Computed values

At the r²SCAN+rVV10 level, tetragonal (P42/nmc) HfO2 with Y on 6.25% of the cation sites and V on 6.25% of the cation sites (stress-free, one quasi-random Hf28Y2V2O64 cell) (remark: the tetragonal cell is distorted, and is tetragonal only on average) shows an average Bader charge of Y of 2.27 e, an average Bader charge of Hf of 2.74 e, an average Bader charge of V of 2.33 e and an average Bader charge of O of -1.34 e.
According to r²SCAN+rVV10, polar o-ZrO₂ co-doped on the cation sublattice with Y (6.25%) and V (6.25%) (cell and ions relaxed to zero stress, single Zr₂₈Y₂V₂O₆₄ SQS cell) has an average Bader charge of Y of 2.26 e, an average Bader charge of Zr of 2.69 e, an average Bader charge of V of 2.36 e and an average Bader charge of O of -1.32 e.
According to r²SCAN+rVV10, polar o-HfO₂ co-doped on the cation sublattice with Y (12.5%) and W (6.25%) (cell and ions relaxed to zero stress, single Hf₂₆Y₄W₂O₆₄ SQS cell) has an average Bader charge of Y of 2.25 e, an average Bader charge of Hf of 2.73 e, an average Bader charge of W of 3.12 e and an average Bader charge of O of -1.35 e.
According to r²SCAN+rVV10, polar orthorhombic (Pca21) HfO2 with Y on 12.5% of the cation sites and compensating vacancies on 3.12% of the O sites (clamped to the polar phase's (111) plane at -2% biaxial strain, in its own lowest orientation, one quasi-random Hf28Y4O62 cell) has an average Bader charge of Y of 2.24 e, an average Bader charge of Hf of 2.72 e and an average Bader charge of O of -1.37 e.